DFT results

Crystal; Symmetry; System; Theory; Result
Hg2Ag3Sc; P-62m; (0001) facet, sites: 1; RPA, on RPBE's structures; "E_ads(H) from the RPA 0.32 eV; adsorption energy of CO in the random phase approximation -0.63 eV; ΔE_H* − ΔE_CO* at the RPA level 0.95 eV"
Ti2ON; R-3m; (10-14) facet, sites: 1; RPA, on RPBE's structures; E_ads(H) from the RPA -0.25 eV
TaHf2C3; P-3m1; (11-22) facet, sites: 1; RPA, on RPBE's structures; E_ads(H) from the RPA -1.07 eV
Mo3TiN3; Pm-3m; (100) facet, sites: 1; RPA, on RPBE's structures; "E_ads(H) from the RPA -0.49 eV; E_ads(N) from the RPA -1.13 eV; RPA adsorption energy of H relative to that of N 0.64 eV"
Cu3Zn2Al; P-3m1; (11-20) surface, sites: 1; RPA, on RPBE's structures; "E_ads(H) from the RPA -0.05 eV; adsorption energy of CO in the random phase approximation -0.38 eV; ΔE_H* − ΔE_CO* at the RPA level 0.33 eV"
beta-MoGe2; I4/mmm; (001) facet, sites: 1; RPA, on RPBE's structures; "E_ads(H) from the RPA -0.10 eV; E_ads(S) from the RPA -1.14 eV; RPA adsorption energy of H relative to that of S 1.04 eV"
AuPdY2; Fm-3m; (110) facet, sites: 2; RPA, on RPBE's structures; "E_ads(H) from the RPA -0.64 eV; adsorption energy of CO in the random phase approximation -0.88 eV; ΔE_H* − ΔE_CO* at the RPA level 0.25 eV"
Ir2CoTa; P4/mmm; (112) facet, sites: 1; RPA, on RPBE's structures; E_ads(H) from the RPA -0.87 eV
orthorhombic PtGe; -; (011) facet, sites: 1; RPA, on RPBE's structures; "E_ads(H) from the RPA -0.22 eV; adsorption energy of CO in the random phase approximation -0.35 eV; ΔE_H* − ΔE_CO* at the RPA level 0.13 eV"
PtYAs; P63/mmc; (0001) facet; RPA, on RPBE's structures; E_ads(H) from the RPA -0.74 eV
Pt2Ge; I4/mmm; (001) facet; RPA, on RPBE's structures; "E_ads(H) from the RPA -0.40 eV; adsorption energy of CO in the random phase approximation -0.85 eV; ΔE_H* − ΔE_CO* at the RPA level 0.45 eV"
AuPdMo4N2; P2/m; (001) facet, sites: 1; RPA, on RPBE's structures; E_ads(H) from the RPA -0.11 eV
Ba2PtZn; R3m; (0001) surface; RPA, on RPBE's structures; E_ads(H) from the RPA -0.46 eV
AlMn3C; Pm-3m; (100) facet, sites: 1; RPA, on RPBE's structures; E_ads(H) from the RPA -0.08 eV
GaNiSi; F-43m; (111) facet, sites: 2; RPA, on RPBE's structures; "E_ads(H) from the RPA -0.50 eV; ΔE_H* − ΔE_CO* at the RPA level 0.25 eV"
GaNi3GeSi4; P3m1; (0001) facet, sites: 2; RPA, on RPBE's structures; "E_ads(H) from the RPA 0.05 eV; adsorption energy of CO in the random phase approximation 0.08 eV; ΔE_H* − ΔE_CO* at the RPA level -0.03 eV"